Computed values

* Li2Pt2CuZn [P-6m2]: GGA-PBEsol calculated energy band gap 0.0 eV
* MgIn2Si2O8 [#14]: DD-r2SCANH with spin-orbit coupling calculated energy band gap 6.8 eV
* NaBa2Au3 [#164]: r²SCAN calculated energy band gap 0.0 eV
* LiScIrGa [#216]: r²SCAN calculated energy band gap 0.0 eV
* SnBrF [#129]: r2SCAN+rVV10 calculated energy band gap 2.1 eV
* MgHg2ZnS4 [#17]: HSE calculated energy band gap 1.6 eV
* KWSbO6 [#74]: r²SCAN calculated energy band gap 3.3 eV
* Na7Lu3Ti2O12 [#3]: HSE calculated energy band gap 4.9 eV
* Ti2Ga4Te [#129]: r2SCAN+rVV10 calculated energy band gap 0.0 eV
* potassium dititanate [#12]: HSE calculated energy band gap 5.2 eV
* Mg2RuRh [#225]: GGA-PBEsol calculated energy band gap 0.0 eV
* CsPdCl3 [#72]: HSE calculated energy band gap 3.1 eV
* tin disulfide [#12]: HSE06+D3 calculated energy band gap 1.6 eV [experiment: SnS2 (berndtite, P-3m1): band gap 2.1 eV]
* RbNa(IO3)2 [#14]: HSE calculated energy band gap 5.3 eV
* AcBrCl2 [#63]: DD-r2SCANH with spin-orbit coupling calculated energy band gap 6.3 eV
* zinc diarsenide [#98]: HSE calculated energy band gap 1.1 eV [experiment: ZnAs2 (P21/c): band gap 0.92 eV]
* Mg2ScNbO6 [#146]: r²SCAN calculated energy band gap 4.3 eV
* K2BrCl5 [R-3m]: DD-r2SCANH with spin-orbit coupling calculated energy band gap 4.7 eV
* Cs3Na2TaO5 [#15]: an optimally tuned hybrid with spin-orbit coupling calculated energy band gap 5.2 eV
* Hg2SeBr2 [#119]: HSE calculated energy band gap 1.3 eV
* Ti2SiN [P63/mmc]: r²SCAN calculated energy band gap 0.0 eV
* Rb2Po2O5 [#14]: HSE calculated energy band gap 2.1 eV
* GaSiS [P-3m1]: HSE calculated energy band gap 1.7 eV
* Ca(N3)2 [Fddd]: r²SCAN calculated energy band gap 3.9 eV